Computed values

compound; case; theory; remark; result
zero-bias junction of FE Hf0.5Zr0.5O2(001) (Pca2_1) with Ti-terminated TiN(111) on both sides; 8 cation planes thick, ordered alloy, rock-salt TiN strained to fit the film, abrupt single-domain model, polarization counted from cubic fluorite, with Mo in place of the metal of the electrode's first plane at its top interface; r²SCAN+rVV10; not checked against measurements; "change in mean electron barrier of both interfaces on polarization reversal (P_up − P_down) 0.59 eV; ΔE (P_up state minus P_down state) -1.09 J/m²; bias V_TE on the top electrode for degenerate ±P states (linear approximation) 1.02 V"
a shorted capacitor of polar (Pca21) HfO2 (001) between Mo(110) electrodes; 8 cation planes thick, bcc Mo strained to fit the film, abrupt single-domain model, polarization counted from cubic fluorite, with 1/2 H added for each outermost cation at its top interface; RPBE on r²SCAN+rVV10 geometries; not checked against measurements; "change in mean electron barrier of both interfaces on polarization reversal (P_up − P_down) 0.01 eV; ΔE (P_up state minus P_down state) -0.09 J/m²"
ferroelectric o-phase (Pca21) Hf0.5Zr0.5O2 (001) layer between two grounded W (110) contacts; 8 cation planes, ordered alloy film, bcc W strained in-plane to the film, monodomain with abrupt interfaces, P from cubic fluorite, top electrode's first atomic layer swapped entirely for Ta; TASK on r²SCAN+rVV10 geometries; not checked against measurements; change in mean electron barrier of both interfaces on polarization reversal (P_up − P_down) -0.27 eV
wurtzite-type Al0.67Sc0.33N(0001) capacitor with Ti-terminated TiN(111) electrodes at zero bias; 8 cation planes thick, ordered alloy with zigzag chains of the rarer cation, rock-salt TiN strained to fit the film, abrupt single-domain model, with 1 N removed and 1 O added for each outermost cation at its top interface; TASK on r²SCAN+rVV10 geometries; "not checked against measurements; the electrode is strained by up to 5.6%; a band edge is near the Fermi level in r2SCAN+rVV10, so carriers may spill into the film"; change in mean electron barrier of both interfaces on polarization reversal (P_up − P_down) -1.30 eV